Simulation summary

r2SCAN+rVV10//rev-vdW-DF2 predicts that CH3C(CH)OH adsorbed on Rh(211) (remark: the same calculation in rev-vdW-DF2 missed its lab check; the slab's lower magnetic state isn't used) has a formation energy (against CH4(g), H2O(g) and H2(g)) of 2.27 eV. rev-vdW-DF2 gives CHNCH on the (111) surface of iridium (remark: this method missed its lab check) a formation energy (against CH4(g), NH3(g) and H2(g)) of 2.86 eV. HSE06 (relaxed in HSE06) predicts that hydrogen interstitial in melt-quenched amorphous InGaZnO<sub>4</sub> (3 K/ps) (mean over sites, E<sub>F</sub> = E<sub>c</sub>, versus ½H<sub>2</sub>) (remark: a learned potential made the glass; not checked against measurements; some of its traps are shallow in r2SCAN, and may ionise in a larger cell) has a formation energy (charge -1) of 0.81 eV. RPBE//rev-vdW-DF2 gives CCHC(C)CO on the (10-11) surface of ruthenium (remark: the same calculation in rev-vdW-DF2 missed its lab check) a formation energy (against CH4(g), H2O(g) and H2(g)) of 7.20 eV. HISS predicts that interstitial C near the interfaces of SiO<sub>2</sub> on 4H-SiC(0001) and (000-1) (0.7 Å into the 4H-SiC from interface 2, the C face, (000-1), of 4H-SiC against SiO2, bonded to 1 C + 3 Si at charge +2, bonded to 1 C + 1 H + 2 Si at charge -2, Fermi level at the VBM of 4H-SiC, against graphite) (remark: one site in one model; the defect moves or rebonds away from this site; its depth differs with its charge; not checked against measurements) has a formation energy (charge -1) of 7.04 eV and a formation energy (charge -2) of 11.26 eV. r2SCAN gives amorphous indium gallium oxide (3:1 In:Ga) with one O replaced by N (site: O, original coordination: 2 Ga (1.89, 1.98 Å) + 2 In (2.15, 2.45 Å), Fermi level: CBM, reference states: ½N<sub>2</sub> and ½O<sub>2</sub>) (remark: a learned potential made the glass; not checked against measurements, and a related check on crystals missed; one site in one model) a formation energy (charge +1) of 4.71 eV and a formation energy (charge -1) of 4.28 eV. RPBE//rev-vdW-DF2 predicts that CoCl adsorbed on the Al/Co-terminated CoAl(110) surface (remark: the same calculation in rev-vdW-DF2 missed its lab check; the program warned about an electronic state) has a formation energy (against Co(s), HCl(g) and H2(g)) of -0.61 eV. optB88-vdW//rev-vdW-DF2 predicts that atomic Ti adsorbed on Si/Ti-terminated C54-TiSi2(131) (axes a < b < c) (remark: the same calculation in rev-vdW-DF2 missed its lab check) has a formation energy (against Ti(s)) of 0.27 eV.